DFT results

Within r²SCAN+SOC, the (110) surface of W₂IrRh (space group P4/mmm, tetragonal) (3.9 Å film) (remark: doubtful: it includes the strain energy of another functional's geometry) is found to have an E_surf of 3.26 J/m².
Ta substituting for W in MgWRh2 (space group P4/mmm) (1 in 8) was studied in DFT (r2SCAN), where its a equals 2.895 Å, its c equals 7.091 Å, its mean dopant-site bond length (CN = 12) equals 2.788 Å and its change in cell volume per atom equals 0.708 %.
Within SevenNet-0 (machine-learned potential), the (110) surface of Ca₂Ti₂SnO₈ (space group C2/m, monoclinic) (10.5 Å film) is found to have an E_surf of 0.74 J/m².
Within DFT (r2SCAN), Fe3Pt6MnNi2 (space group C2/m) (remark: not the ground state) is found to have an average volume per atom of 13.9 Å^3/atom.
Within PET-OMAD-S+D3(BJ) (machine-learned potential), the (100) surface of ordered In₀.₈Ga₀.₂N (space group Imm2, orthorhombic) (3.4 Å film) is found to have an E_surf of 1.55 J/m².
Within DFT (PBEsol), neutral Vac_Sn in Ti₆Sn₂O (space group Fm3̄m, cubic) (36-atom cell) is found to have a mean density of states in a window of roughly ±0.4 eV centred on EF of 1.011 states/eV per atom.
The (100) surface of Ta2MoSi2 (space group P4/mbm) (6.5 Å film) was studied in DFT (r2SCAN), where its VBM depth below vacuum equals 4.55 eV.
Within DFT-LDA, the (112̄0) surface of PdAg₅Sn₂ (space group P3m1, trigonal) (7.7 Å film) (remark: doubtful) is found to have a mean density of states in a window of roughly ±0.2 eV centred on EF of 0.361 states/eV per atom.